Simulation summary

Compound & Case & Theory & Remark & Overall free-energy barrier ΔG‡ (80 °C, largest climb from the reactants or any earlier minimum) [kJ mol⁻¹] & log10 of the per-bond transition state theory rate in s⁻¹ at 80 °C in 1 M etchant & Overall free-energy barrier ΔG‡ (160 °C, largest climb from the reactants or any earlier minimum) [kJ mol⁻¹] & log10 of the per-bond transition state theory rate in s⁻¹ at 160 °C in 1 M etchant \\
\hline
aqueous Si–N bond cleavage in SiF3-NHSi(OH)3 (Si3N4 cluster model) by H2O with the assistance of H3PO4 & microsolvated by 3 extra waters, 1 mol/L etchant, associative route & ωB97M-V/SMD//B3LYP-D4 & this method missed its lab check; the change with temperature is unreliable; ωB97M-V's Si-N barriers are far below those from measured etch rates & 63.7 & 3.4 & 64.9 & 5.1 \\